First-principles data

* loss of one O atom from adsorbed MoOCl₄ to the surface, forming MoCl₄* and O*, on Si-terminated Mo₅Si₃(110): optB88-vdW//rev-vdW-DF2 (remark: the same calculation in rev-vdW-DF2 missed its lab check; it probably has a faster way to split; further bonds break past the saddle) activation energy from the adsorbed reactant 0.31 eV, apparent activation energy relative to the gas-phase reactant -3.08 eV
* decomposition of adsorbed CH₃OH to adsorbed CH₃ and adsorbed OH on the Ru(0001) surface: r2SCAN+rVV10//rev-vdW-DF2 (remark: the same calculation in rev-vdW-DF2 missed its lab check) activation energy from the adsorbed reactant 1.83 eV, apparent activation energy relative to the gas-phase reactant 0.91 eV
* the reaction C2* → 2 C* on Si-terminated MnP-type RhSi(011) (axes b < a < c): rev-vdW-DF2 (remark: this method missed its lab check; the surface itself rearranges) activation energy from the adsorbed reactant 2.64 eV
* reaction Ir(CH2CHCHCH2)(Cp)* → Ir(CH2CHCCH2)(Cp)* + H* on Ir(111): r2SCAN+rVV10//rev-vdW-DF2 (remark: the same calculation in rev-vdW-DF2 missed its lab check) activation energy from the adsorbed reactant 0.29 eV, apparent activation energy relative to the gas-phase reactant -1.04 eV
* decomposition of adsorbed RhH(PF₃)₂ to adsorbed RhH(PF₃) and adsorbed PF₃ on the Rh(111) surface: rev-vdW-DF2 (remark: this method missed its lab check; a bond is so stretched that an adsorbate may be little more than its pieces; a ligand is bound by another atom than usual) activation energy from the adsorbed reactant 0.10 eV
* reaction TiBr* → Ti* + Br* on Si-terminated C54-TiSi2(111) precovered with 8.8 Si per nm², A = 1.36 nm²: RPBE//rev-vdW-DF2 activation energy from the adsorbed reactant 1.01 eV, E_a of the reverse step, with the products adsorbed apart as the reference 0.19 eV, E_TS(covered) − E_TS(clean), both relative to the gas phase 0.04 eV
* Mo(CH₃)(a) → Mo(a) + CH₃(a) on the (110) face of molybdenum: rev-vdW-DF2 (remark: this method missed its lab check) activation energy from the adsorbed reactant 0.05 eV
* decomposition of adsorbed CHNH to adsorbed CH and adsorbed NH on the Ni(111) surface: r2SCAN+rVV10//rev-vdW-DF2 (remark: the same calculation in rev-vdW-DF2 missed its lab check) activation energy from the adsorbed reactant 0.90 eV
* CH₃N(CH)CH₃* → CH₃N(C)CH₃* + H* on Cu(111): r2SCAN+rVV10//rev-vdW-DF2 (remark: the same calculation in rev-vdW-DF2 missed its lab check) activation energy from the adsorbed reactant 0.58 eV
* splitting of chemisorbed HCN into adsorbed CH and a nitrogen adatom on Si-terminated MoSi₂(112) with the tetragonal structure: RPBE//rev-vdW-DF2 (remark: the surface itself rearranges) activation energy from the adsorbed reactant 1.06 eV, apparent activation energy relative to the gas-phase reactant 0.17 eV
* CCCC* → 2 C2* on Al/Ni-terminated NiAl(110): rev-vdW-DF2 (remark: this method missed its lab check) activation energy from the adsorbed reactant 0.64 eV
* splitting of Ti(C₆H₆)₂* into Ti(C₆H₆)* and C₆H₆* on the Al₃Ti(110) surface with aluminum as the outermost layer: optB88-vdW//rev-vdW-DF2 (remark: the same calculation in rev-vdW-DF2 missed its lab check; DFT didn't follow the whole path) activation energy from the adsorbed reactant 0.83 eV, apparent activation energy relative to the gas-phase reactant -0.05 eV
* the reaction WO2I2* → WO2I* + I* on W(110): optB88-vdW//rev-vdW-DF2 (remark: the same calculation in rev-vdW-DF2 missed its lab check) activation energy from the adsorbed reactant 0.19 eV, apparent activation energy relative to the gas-phase reactant -5.09 eV
* the reaction CCCC* → CCC* + C* on Ru/Si-terminated CsCl-type RuSi(110): rev-vdW-DF2 (remark: this method missed its lab check; the surface itself rearranges) activation energy from the adsorbed reactant 1.54 eV
* chlorine transfer from adsorbed SiBr₂Cl to the Si-terminated TiSi(210) surface (b < c < a setting) to form adsorbed SiBr₂: RPBE//rev-vdW-DF2 activation energy from the adsorbed reactant 0.18 eV
* MoO(NH₃)Cl₃* → MoO(HCl)(NH₂)Cl₂* on the Mo/N-terminated β-Mo₂N(001) surface: rev-vdW-DF2 (remark: this method missed its lab check) activation energy from the adsorbed reactant 1.36 eV
* surface reaction CH₃Cl* → CH₃* + Cl* on the Ni-terminated δ-Ni₂Si(100) surface (axes b < a < c): optB88-vdW//rev-vdW-DF2 (remark: the same calculation in rev-vdW-DF2 missed its lab check) activation energy from the adsorbed reactant 0.73 eV, apparent activation energy relative to the gas-phase reactant -0.07 eV
* loss of one H atom from adsorbed CHNH to the surface, forming HCN* and H*, on Si-terminated Mo₃Si(110): rev-vdW-DF2 (remark: this method missed its lab check) activation energy from the adsorbed reactant 1.38 eV
* the reaction CH3N(CH2)CH3* → CH3N(CH2)CH2* + H* on Al/Ir-terminated IrAl(110): r2SCAN+rVV10//rev-vdW-DF2 (remark: the same calculation in rev-vdW-DF2 missed its lab check) activation energy from the adsorbed reactant 0.43 eV
* surface step cyclo[CCH₂CHCHCHCHCH₂CH]* → cyclo[CCH₂CHCHCHCHCHCH]* + H* on the Al-terminated θ-CuAl₂(001) surface: rev-vdW-DF2 (remark: this method missed its lab check) activation energy from the adsorbed reactant 0.96 eV
* loss of one H atom from adsorbed SiHF₂ to the surface, forming SiF₂* and H*, on Si-terminated NiSi₂(111): optB88-vdW//rev-vdW-DF2 (remark: the same calculation in rev-vdW-DF2 missed its lab check) activation energy from the adsorbed reactant 0.94 eV
* splitting of adsorbed Al(N(CH₃)₂)2Br into surface-bound Al(N(CH₃)₂)2 and one bromine adatom on the aluminum-terminated (110) face of Al₃Ta: rev-vdW-DF2 (remark: this method missed its lab check; the top lies below the separated reactants or products) activation energy from the adsorbed reactant 0.52 eV, apparent activation energy relative to the gas-phase reactant -2.63 eV
* the reaction SiOC(CH3)(CHC(CH3)(O))* → acac* + Si* on Co/Si-terminated CoSi(100), acac: acetylacetonate: r2SCAN+rVV10//rev-vdW-DF2 (remark: the same calculation in rev-vdW-DF2 missed its lab check; the slab's lower magnetic state isn't used) activation energy from the adsorbed reactant 0.97 eV
* the reaction Ru(tmm)(CO)3* → Ru(CH2C(CH)CH2)(CO)3* + H* on Al-terminated RuAl(100) precovered with 1.9 tmm per nm², 1.61 nm² cell, tmm: trimethylenemethane: rev-vdW-DF2 (remark: this method missed its lab check on clean surfaces' barriers) activation energy from the adsorbed reactant 1.15 eV, E_TS(covered) − E_TS(clean), both relative to the gas phase -0.10 eV